DFT results

Calculations on interstitial C near the interface of SiO2 on the polar faces of 4H-SiC (model 3) (5.0 Å into the amorphous SiO2 from interface 2, the C face, (000-1), of 4H-SiC against SiO2, bonded to 1 O + 1 Si at charge +2, bonded to 1 O + 2 Si at charge -2) with TASK (remark: one site in one model; one charge is only metastable; includes a wider rearrangement of the stack; the same calculation in HSE06 missed its lab check) yield a Fermi level above the 4H-SiC VBM at which charge states +1 and 0 have equal formation energy of -0.08 eV and a Fermi level above the 4H-SiC VBM at which charge states 0 and -1 have equal formation energy of 3.64 eV.